Within r²SCAN, Ag2TcI6 (R-3) is found to have a density of states within about 0.4 eV of the Fermi level of 0.836 states/eV per atom. Within HSE, the Ni(Sb)^× defect (5-fold site) in La2Pd4NiSb3 (P-4m2) (30-atom supercell) is found to have a density of states within about 0.4 eV of the Fermi level of 0.499 states/eV per atom. A neutral Sr vacancy in Sr2Pd4CuSi3 (P-4m2) (30-atom cell) was studied in HISS, where its density of states within about 0.4 eV of the Fermi level equals 0.387 states/eV per atom. Within GGA-PBEsol, the Cu(Au)^× defect in AuCu7 (Fm-3m) (32-atom supercell) is found to have a density of states within about 0.4 eV of the Fermi level of 0.322 states/eV per atom. The Hg(Zn) defect in SrPtZn (P-6m2) (substituted fraction x = 1/8) was studied in r²SCAN, where its density of states within about 0.4 eV of the Fermi level equals 0.379 states/eV per atom. The V(Ni)^× defect (8-fold site) in YNi4Ga6 (P-6m2) (33-atom supercell) was studied in GGA-PBEsol, where its density of states within about 0.4 eV of the Fermi level equals 0.395 states/eV per atom. Pd6CuZn2 (Fmmm) was studied in GGA-PBEsol, where its density of states within about 0.4 eV of the Fermi level equals 0.645 states/eV per atom. The Zn(Ni) defect in PdNi2S4 (I4_1/amd) (substituted fraction x = 1/8) was studied in HSE, where its density of states within about 0.4 eV of the Fermi level equals 0.284 states/eV per atom.